ωB97M-V/SMD//B3LYP-D4 with no outer waters gives [Pb(C2H4NO2)2] in water (distorted seesaw, singlet, ligand bound by 2 amine N and 2 carboxyl O; ligand, in any protonation state: glycinate) a Pb partial atomic charge (IAO) of 1.21 e, a mean intrinsic atomic orbital charge per glycinate ligand of -0.61 e and an intrinsic atomic orbital (IAO) charge of the most positive hydrogen of 0.333 e.